B2 MgAg [Pm-3m], +1.5% biaxial strain in the (001) plane | LDA (remark: doubtful: the k-mesh, or the interpolation on it, may be too coarse; without LO-TO splitting) | highest zone-center phonon frequency 221 cm⁻¹